Computed values

Crystal; Space group; System; Theory; Remark; Result
m-ZrO2; -; H–La complex (H_i–La_Zr), in its lowest form at each charge; DFT-HSE06; not checked against measurements; "lowest principal value of the elastic dipole (positive if it expands the crystal) (charge 0) 18.7 eV; middle principal value of the elastic dipole (positive if it expands the crystal) (charge 0) 22.2 eV; highest principal value of the elastic dipole (positive if it expands the crystal) (charge 0) 24.4 eV"
gas-phase dissociative ionization e⁻ + HfCpBr2 → HfCpBr + Br⁺ + 2 e⁻; -; -; CCSD(T)//ωB97X-D3(BJ); "not checked against measurements; a ground state's spin is unsure"; thermochemical threshold energy at 0 K 16.23 eV
niobium impurity at the CSL Σ5 (310)[001] symmetric tilt boundary in fcc rhodium; -; substituting for Rh 2.9 Å from the boundary plane, one solute atom per 0.91 nm²; DFT-r2SCAN; this method missed its lab check; segregation energy from a substitutional site in bulk Rh (negative if bound) 0.04 eV
cubic GaAs; -; Hf incorporated on the Ga sublattice (Hf_Ga), in its lowest form at each charge; DFT-HSE06; -; isotropic principal value of the elastic dipole (positive if it expands the crystal) (charge +1, Fermi level at the valence band top) 6.1 eV
a single B adatom on Pd(100); -; -; RPBE; "not checked against measurements; the program warned about an electronic state; the slab's magnetism may be an artefact"; adsorption energy from the free atom (negative if bound) -7.375 eV
the intermediate in the aqueous cleavage of the Si-O bond of Si(CH=CH2)(CH3)2-OSiH3 (a cluster model of a silylated oxide or low-k film) by OH⁻; -; "3 further explicit waters, etchant at 1 mol/L, associative path; at this point: adduct"; B3LYP-D4/C-PCM; -; Si-O distance (bond to the leaving group) 1.960 Å
tetragonal Al3 Hf1; No. 139; free-standing [110] nanowire (d = 0.48 nm), D022 structure, 6 atoms per repeat, as Al4Hf2; DFT-r2SCAN; -; "share of the bulk's bonds lost in the ideal cut (bonds of up to 3.33 Å) 56 %; share of undercoordinated atoms in the ideal cut 100 %"
aqueous reaction C2H10O3Si3 (SMILES C[Si]1(C)O[SiH2]O[SiH2]O1) + H3PO4 → Si(CH3)2(OP(O)(OH)2)(OSiH2OSiH2OH); -; undissociated molecules at 1 mol/L in pure water, no explicit solvent; DLPNO-CCSD(T)/CBS//B3LYP-D4 plus ωB97M-V/SMD solvation; checked against only a few measurements; Gibbs energy of reaction at 25 °C 5.4 kJ/mol
Ge(111), with one H on each top Ge atom, after adsorbing 7.2 O per nm²; -; reaction O(g) → O(surface), 1.25 nm² cell; HSE06//r2SCAN+rVV10; r2SCAN+rVV10 missed its lab check on metals; mean reaction energy (from zero up to this coverage) -5.21 eV
interstitial H near the interface of amorphous HfO2 on amorphous Al2O3; -; 5.8 Å into the amorphous HfO2 from interface 1, bonded to 1 O at charge +1, bonded to 3 Hf at charge -1; DFT-HSE06; "one site in one model; the H stays a proton, with its electrons on the stack's own atoms"; "net spin moment (charge state 0) 1 μB; length of the H atom's shortest bond, to O (charge state 0) 1.012 Å; intrinsic atomic orbital (IAO) charge of the H atom (charge state 0) 0.35 e; largest Hirshfeld spin of one atom, on Hf (charge state 0) 0.40 μB"
InGaZnO4 in the amorphous state; -; "In atom (bonded to 6 O and 1 H; to 6 O without the defect; 2.25 Å from the defect) at an O vacancy with one H 2.3 Å away (charge +1; as H on metal; the missing O was bonded to 1 In, 1 Ga and 2 Zn; the metals nearest to the vacant site are Ga at 2.0 Å, Zn at 2.2 Å, Zn at 2.4 Å, In at 3.0 Å and Ga at 3.1 Å)"; HSE06 on r2SCAN geometries; "such values missed their lab check, which had only other elements; a learned potential made the glass"; quadrupole coupling C_Q of ¹¹⁵In 155 MHz
monoclinic HfO2(-111) hydroxylated to 2.3 bridged and 2.3 terminal OH groups/nm²; -; "C atom (in C8H20N2OTa; bonded to N and 3 C) of the adsorbed product of the step O-Ta(NtBu)(NEt2)2* + H2O → O-Ta(NtBu)(NEt2)(OH)* + HNEt2 (earlier: Ta(NtBu)(NEt2)3 binds at O-H and loses NEt2 as HNEt2), coverage 0.76 per nm²"; r2SCAN ΔSCF on r2SCAN+rVV10 geometries; "its lab check passed, but had no case like this; the product may have lower forms"; core-level C 1s binding energy (from the vacuum level of the adsorbate-free surface, calibrated to one measured line) 290.64 eV
short-circuited capacitor of tetragonal P4mm PbZr0.5Ti0.5O3(001) with TiN(001) electrodes; -; 17 cation planes thick, ending in PbO, ordered alloy, rock-salt TiN strained to fit the film, abrupt single-domain model; r2SCAN+rVV10; not checked against measurements; mean out-of-plane polar cation-anion offset in the bulk 0.42 Å
cubic Al1 Os1; No. 221; W incorporated on the Al sublattice (W_Al), rich limits set by the pure elements or spontaneous vacancies, ignoring other compounds; PBEsol on r2SCAN geometries; not checked against measurements; "solution energy (Os-rich, W from bulk W) -0.54 eV; solution energy (Al-rich, W from bulk W) 0.17 eV"
interstitial F at the Al3Sc(111)/N-terminated WC-type TaN(0001) interface; -; most stable interstitial site, one solute atom per 0.87 nm², matched at 1:4 surface cells, rotated by 0°, TaN strained by -1.6% and -1.6%; DFT-r2SCAN; "not checked against measurements; an idealized interface, with no sites tried inside the TaN"; segregation energy from an interstitial site in bulk Al3Sc (negative if bound) -1.13 eV
tetragonal Ir1 O2; No. 136; Bi dissolved, rich limits set by the pure elements or spontaneous vacancies, ignoring other compounds; DFT-r2SCAN; this method missed its lab check; "equilibrium activation energy of diffusion by Ir vacancies, from its most stable site (Ir-rich) 8.41 eV; equilibrium activation energy of diffusion by Ir vacancies, from its most stable site (O-rich) 5.55 eV"
In-Zn-O in the amorphous phase (In:Zn at. ratio 1:5); -; "In atom (bonded to 4 O; 3.70 Å from the defect) at an O vacancy holding two H (charge 0; as two H on metals; the missing O was bonded to 2 In and 2 Zn; nearest metals Zn at 1.9 Å, In at 2.2 Å, In at 2.5 Å, Zn at 2.7 Å and Zn at 3.6 Å)"; LAK on r2SCAN geometries; "such values missed their lab check, which had only other elements; a learned potential made the glass"; quadrupole coupling C_Q of ¹¹⁵In -201 MHz
thermal MoSi2 ALD on Si-terminated hexagonal MoSi2(10-11) using a Mo(PF3)6/SiH3CH3 pulse sequence; -; doses: 10 Pa for 2 s then 100 Pa for 10 s, with 5 s purges; a mean-field microkinetic model on RPBE//rev-vdW-DF2 (worse than guessing on published processes); "this model missed its lab check; saturation is unsure, as dense layers rebuild the surface; no growth of MoSi2; that may be false, as this functional puts deposition too far uphill"; "net Mo growth per cycle (100 °C) 0.00 atoms/nm²; net Si growth per cycle (100 °C) 0.00 atoms/nm²; net Mo growth per cycle (200 °C) 0.00 atoms/nm²; net Si growth per cycle (200 °C) 0.00 atoms/nm²; net Mo growth per cycle (300 °C) 0.00 atoms/nm²; net Si growth per cycle (300 °C) 0.00 atoms/nm²"
a-In–Ga–Zn–O with cation ratio In:Ga:Zn = 5:1:6; -; "O atom (bonded to 1 In and 3 Zn; 2.79 Å from the defect) at interstitial H (charge -1; as H on metal; nearest metals Zn at 1.6 Å, Zn at 1.7 Å, In at 3.1 Å, In at 3.4 Å and Zn at 3.4 Å)"; HSE06 on r2SCAN geometries; "such values missed their lab check; a learned potential made the glass; usually not the lowest form at this charge; includes a lasting rearrangement of the glass"; quadrupole coupling C_Q of ¹⁷O 4.13 MHz
the aqueous cleavage of the Si-Si bond of SiF3-Si(GeH3)3 (a cluster model of SiGe) by water; -; 3 further explicit waters, in pure water, associative path; B3LYP-D4/C-PCM; this method missed its lab check; Gibbs energy rise at 25 °C (between the two points that set ωB97M-V's barrier) 99.4 kJ/mol
a-In–Ga–Zn–O with cation ratio In:Ga:Zn = 1:4:1; -; "O atom (bonded to 1 In and 2 Ga; 2.82 Å from the defect) at an O vacancy (charge +2; the missing O was bonded to 2 Ga and 1 Zn; nearest metals Ga at 2.0 Å, Ga at 2.3 Å, Ga at 2.6 Å, Zn at 2.7 Å and In at 3.4 Å)"; DFT-r2SCAN; "not checked against measurements; a learned potential made the glass; includes a lasting rearrangement of the glass; without the cell's charged background, about 0.2 eV higher per unit of positive charge; with the core hole its sign may differ"; "initial-state O 1s binding-energy shift (relative to its element's mean in the defect-free film) 0.66 eV; initial-state O 1s binding-energy shift (relative to the same atom without the defect) 0.20 eV"
wurtzite GaN; -; Li–Fe complex (Li_Ga–Fe_Ga), charge -2, Cs symmetry, local vibrational mode: the 7th highest of 9, in a phonon gap; DFT-r2SCAN; its lab check passed, but had no case like this; isotope shift of the harmonic wavenumber (⁶Li in place of ⁷Li at the defect's Li) 8.5 cm-1
low quartz (SiO2); -; K–C complex (K_i–C_O), charge +1, spin 1, about C1 symmetry, nucleus: Si with 3 O at 1.61 to 1.63 Å and 1 C at 1.82 Å, 1.82 Å from the atom with the most spin; PBEsol on HSE06 geometries; -; net spin on the atom (in its Voronoi cell) 0.041 electrons
In-Ga-O in the amorphous phase (In:Ga at. ratio 1:5); -; "Ga atom (with a share of the trapped electrons; neighbours O at 1.93, 1.96 and 2.00 Å; nearest metal Ga at 2.62 Å; 1.3 Å from the defect) at an O vacancy (charge 0; the missing O was bonded to 1 In and 2 Ga; nearest metals Ga at 1.3 Å, Ga at 1.4 Å, In at 2.6 Å, Ga at 3.3 Å and In at 3.7 Å)"; DFT-r2SCAN; "not checked against measurements; a learned potential made the glass; with the core hole its sign may differ"; "initial-state Ga 1s binding-energy shift (relative to its element's mean in the defect-free film) 0.21 eV; initial-state Ga 1s binding-energy shift (relative to the same atom without the defect) 0.20 eV"